DFT results

3C-SiC [F-43m], Ga on C's site, charge -1, no free-carrier scattering, 1e20 defects/cm³ by PBEsol (partly with r²SCAN force constants) + T-matrix and Boltzmann transport (remark: the same calculation in r2SCAN missed its lab check on dopants that give free carriers; the defect's scattering is probably a little low; may not be converged in the phonon mesh) => reduction of the lattice thermal conductivity at 300 K 61 %, added thermal resistivity at 300 K 3.2 m K/kW